First-principles data

r2SCAN run on SrWN3 (P1) finished: electronic permittivity = 7.23, ionic permittivity = 9.21, refractive index = 2.69, birefringence = 0.571, reflectance below the gap = 0.210, electronic polarisability = 11.6 Å³ per formula unit
HSE06+SOC run on InAl3(BO3)4 (R32), electrons finished: highest power factor over relaxation time (300 K) = 3.1 ×10¹⁰ W/(m K² s), highest power factor over relaxation time (600 K) = 8.2 ×10¹⁰ W/(m K² s), highest power factor over relaxation time (900 K) = 14 ×10¹⁰ W/(m K² s)
HSE06+SOC run on Sr2Pt3O8 (C2/m), electrons in the conduction band finished: Seebeck coefficient at 900 K (doping 1e+18 per cm³) = -768 μV/K, Seebeck coefficient at 900 K (doping 1e+19 per cm³) = -569 μV/K, Seebeck coefficient at 900 K (doping 1e+20 per cm³) = -371 μV/K, Seebeck coefficient at 900 K (doping 1e+21 per cm³) = -172 μV/K
r²SCAN+SOC run on CuAuAl2Te4 (I-4), p-type conduction finished: highest power factor over relaxation time (300 K) = 6.1 ×10¹⁰ W/(m K² s), highest power factor over relaxation time (600 K) = 22 ×10¹⁰ W/(m K² s), highest power factor over relaxation time (900 K) = 42 ×10¹⁰ W/(m K² s)